Simulation summary

When a free-standing (010) slab of monoclinic (P21/c) HfO2 with 6 cation layers (2×1 cell, bare) is calculated with one-shot HSE06 on r²SCAN+rVV10 orbitals and geometries (remark: not checked against measurements; the k-mesh can miss a band edge), the depth of the bulk conduction band minimum below the mean vacuum level of the two faces is 3.25 eV.

We ran r²SCAN+rVV10 on a free-standing (101) film of 8 cation layers cut from polar orthorhombic (Pca21) Hf0.5Zr0.5O2 (polar axis c, Hf and Zr in alternate planes, at -1.5% biaxial strain, with 1 × (OH⁻ added on the positive face and H⁺ added on the negative face) per 36 Å² cell) (remark: not checked against measurements; sensitive to the arrangement of H; the k-mesh can miss a band edge) and found that its depth of the bulk conduction band minimum below the vacuum level of the positive polar face is 1.75 eV and its electron affinity E_vac − EC (bulk EC, surface with negative bound polarization charge) is 1.71 eV.

We ran one-shot HSE06 on r²SCAN+rVV10 orbitals and geometries on a free-standing (111) film of 5 cation layers cut from cubic (Fm-3m) ZrO2 (bare, held to its symmetry) (remark: not checked against measurements; keeps its phase only while its symmetry is held; the k-mesh can miss a band edge) and found that its depth of the bulk conduction band minimum below the mean vacuum level of the two faces is 2.81 eV.